Q: What does rev-vdW-DF2 on r²SCAN+rVV10 geometries give for the reaction B-C + H2O → B-OH + H-C of one molecule with one B-C bond in amorphous SiBCN with 8% H (modelled as Si28B24N54C8H10) (at one 1.55 Å bond picked as typical, with the attacked B bonded to 2 N and 1 C, and the leaving C to 2 B and 2 Si at angles of 99°, 111° and 118° to the bond) (remark: not checked against measurements; the glass is a bond-switching model; this glass's gap and easiest reactions may be those of defects)?
A: The ΔE(free molecule + empty glass → pre-reaction complex) is -0.56 eV.

Q: What does HSE06 hybrid DFT give for the H_O defect, a single H in place of O, in a-InGaZnO<sub>4</sub> (mean over 3 sites with 2 In + 1 Ga + 1 Zn around the site) (remark: a learned potential made the glass; not checked against measurements; in r2SCAN it would probably ionise first at some sites)?
A: The lowest E<sub>b</sub>, metal-bound H → OH, single hop, charge +1 is 1.23 eV and the lowest E<sub>m</sub> for one H jump from metal to metal, charge +1 is 1.96 eV.

Q: What does r²SCAN+rVV10 give for the reaction HfCl4 → HfCl3* + Cl* at a full inhibitor layer of ethanol (bound by EtOH → C2H5O* + H*; 5.1 per nm²), less one molecule per cell, on pristine C54-TiSi<sub>2</sub>(001) (supercell area of 1.57 nm²) (remark: not checked against measurements; the inhibitors move aside, over an unknown barrier; the slab has a lower form)?
A: The ΔE<sub>rxn</sub> (separated reactants → adsorbed products) is -1.22 eV.

Q: What does RPBE give for C trapped at a vacancy in cubic elemental iron (Fe) (Im-3m) (ferromagnetic host, carbon adjacent to 5 iron atoms, counting the energy to form the vacancy, supplied by CH<sub>4</sub> giving off H<sub>2</sub>) (remark: not checked against measurements)?
A: The solution energy E<sub>sol</sub> excluding zero-point energy is 3.50 eV and the ZPE-corrected solution energy is 2.94 eV.

Q: What does r²SCAN+rVV10 give for hydroxyl-terminated m-HfO<sub>2</sub> (-111), 2.3 terminal plus 2.3 bridging OH per nm², at a HCl coverage of 4.6 per nm² (cell area 1.31 nm²)?
A: The pre-modification mean Bader charge of surface O that becomes bonded to 1 added H is -1.30 e, the mean atoms-in-molecules (AIM) Bader charge after the modification for surface O having 1 added H in its coordination shell is -1.31 e, the initial mean bond distance to back-bonded Hf neighbors, intact bonds, for surface O that takes up 1 added H is 2.144 Å and the d<sub>bb</sub>(O–Hf), mean over intact back bonds, after modification, surface O bonded to 1 added H is 2.232 Å.

Task: estimate the r2SCAN meta-GGA result for an H atom (neighbours In at 1.82 Å (which has 6 O), In at 2.22 Å (5 O); nearest O at 2.64 and 2.72 Å) at an O vacancy holding one H (charge +1; as H on metal; the missing O was bonded to 2 In and 1 Ga; nearest metals In at 2.0 Å, In at 2.1 Å, Ga at 2.8 Å, In at 3.1 Å and Ga at 3.2 Å) in non-crystalline In-Ga oxide of metal composition In:Ga = 2:1 (remark: such values missed their lab check, which had only other elements; a learned potential made the glass; includes a lasting rearrangement of the glass).
Answer: ²H quadrupolar coupling constant (C_Q) 0.045 MHz and η (EFG) 0.39

Task: estimate the RPBE result for a single Au adatom on Co(0001).
Answer: d<sub>TS</sub>(ad–Co), shortest, lowest-barrier hop 2.54 Å, vertical distance above the clean surface's outermost atom at the saddle of the minimum-barrier hop 2.17 Å, Bader charge at the saddle point of the lowest-barrier hop -0.33 e and adatom local spin magnetic moment, magnitude, by Hirshfeld analysis at the saddle of the minimum-barrier hop 0.09 μ_B

Q: What does HISS give for a complex of a substitutional antimony atom and an interstitial chlorine atom in elemental silicon (Si) (spin-polarized, total moment 1 μB at charge state +1 and 0 μB at charge state 0, not the lowest-energy structure but a metastable one at charge state 0) (remark: one charge is never the lowest (negative U); the pair isn't bound at some charges; other motions may carry the capture; one vibration describes it poorly; such barriers missed their lab check, and real ones can be far lower)?
A: The Marcus barrier for hole capture in charge state 0 is 0.52 eV.